formula, space group, theory, energy of formation [eV per atom]
NaCdPuCl6, P-31c, r2SCAN+U, -1.99
C18H20O8P2Pb, C2, r2SCAN+rVV10, -0.49
C12H18, P-1, r2SCAN+rVV10, -0.13
Sc4Ni2Ir, R-3m, r²SCAN, -0.59
Sr6Si2NCl, Fm-3m, r2SCAN+rVV10, -0.83
Cs8Sb2S, Immm, r2SCAN+rVV10, -0.75
Sr5Ga5Bi, P-6m2, r²SCAN, -0.62
Ba12PtAu6, R-3, r²SCAN, -0.62
K2Tl4O7, P-31m, r²SCAN, -0.96
MnNi5, Cmmm, r²SCAN, -0.13
AgCuCr4Se8, F-43m, r²SCAN, -0.67
NHS2O4Cl2, P21/c, r2SCAN+rVV10, -0.78
LaSc2Ag2, P4/mbm, r²SCAN, -0.14
C9H9Cl2N3O3S, P-1, r2SCAN+rVV10, -0.29
dietzeite (Ca2CrO4(IO3)2·H2O), -, r²SCAN, -1.57
ordered BaIn0.5Al0.5, Amm2, r²SCAN, -0.34
Hf4Ta2Zn3C3, C2/c, r²SCAN, -0.60
Sr2InSi2, P4/mbm, r²SCAN, -0.44
C14H18N4Se2, P-1, r2SCAN+rVV10, -0.02
C6H6N2O5, P-1, r2SCAN+rVV10, -0.54
Tl2Ti4O9, C2/m, r²SCAN, -2.83
La2MgPt3Ge4, P-4m2, r²SCAN, -0.98
LaPdAuAl2, P4/nmm, r²SCAN, -0.88
CaLaSi2, Pmc21, r²SCAN, -0.69
LaZn2AlGe, P4/nmm, r²SCAN, -0.55
Ni12Pd2Si7, P-6, r²SCAN, -0.52
Ag2Mg2TeO6, C2/m, r²SCAN, -1.59
NaBaUO4, I4mm, r2SCAN+U, -3.07
Pt4Cu3Al, I4/mmm, r²SCAN, -0.48
Ca2Ag2F7, C2/m, r²SCAN, -2.75
GdNiZn, P-62m, r²SCAN, -0.38
Y5ScSe6, C2/m, r²SCAN, -1.97